orthorhombic InAl2N3 [Cmc21, orthorhombic] | HSE06 hybrid DFT | calculated energy gap: 3.51 eV
tetragonal Mn4SiBi2 [I4/mcm, tetragonal] | r2SCAN meta-GGA | calculated energy gap: 0.00 eV
triclinic Y6Mg3O2N2Se6F2 [P-1, triclinic] | r2SCAN+rVV10 | calculated energy gap: 2.97 eV
Li3Mg2NbO6 [C2/m] | HSE06 hybrid DFT | calculated energy gap: 5.25 eV
Ag3BS3 [R3c] | r2SCAN meta-GGA | calculated energy gap: 0.99 eV
monoclinic Sr11EuBi12Cu12S36 [Pm, monoclinic] | r2SCANh | calculated energy gap: 1.14 eV
rhombohedral BiAl(BO3)2 [R-3, rhombohedral] | r2SCANh | calculated energy gap: 5.54 eV
layered hexagonal MgMoN2 | r2SCANh | calculated energy gap: 1.28 eV
orthorhombic YZrRh2 [Amm2, orthorhombic] | r2SCAN meta-GGA | calculated energy gap: 0.00 eV
triclinic BiGe7O15F [P1, triclinic], spin-unpolarized | HSE06 hybrid DFT | calculated energy gap: 4.84 eV
Ca2OTe [P4/nmm] | HSE06 hybrid DFT | calculated energy gap: 2.77 eV
monoclinic ordered Hf0.5Zr0.5O2 [P21, monoclinic] | r2SCAN meta-GGA | calculated energy gap: 4.25 eV